compound; space group; system; functional; remark; result
hexagonal Ga2S3; P61; Se substituting for Ga (site 1 of 2), 1 in 12; HSE06; -; "lattice parameter a 6.575 Å; lattice constant c 18.51 Å; avg. dopant–NN distance (4 neighbors) 2.616 Å; change in average atomic volume 3.026 %"
H2MnPCO6; C2/m; As substituting for P, 1 in 4; TM; doubtful: it includes the strain energy of another functional's geometry; substitutional energy 3.71 eV